{"formula": "triclinic Sb6S2Se3Te4", "sg": "No. 1", "case": "neutral Sb-on-S antisite defect (site 1 of 2), 30-atom cell, from the pure elements", "xc": "DFT-LDA", "remark": "doubtful: it includes the strain energy of another functional's geometry", "energy of formation [eV]": 1.4}
{"formula": "monoclinic RbNa4I5 (110)", "sg": "No. 12", "case": "8.8 Å film", "xc": "HSE", "calculated minimum direct band gap [eV]": 4.419}
{"formula": "tetragonal PoGa2Se4 (100)", "sg": "No. 87", "case": "7.5 Å film", "xc": "HSE", "valence band maximum below the vacuum level [eV]": 6.2}
{"formula": "Ba4Se3Te", "sg": "I4/mmm", "xc": "HSE", "second-order elastic constant C44 [GPa]": 15.30, "ν_VRH": 0.253, "isotropic aggregate VP [km s⁻¹]": 3.593, "vt (polycrystal) [km s⁻¹]": 2.067, "ΘD (elastic) [K]": 202.7}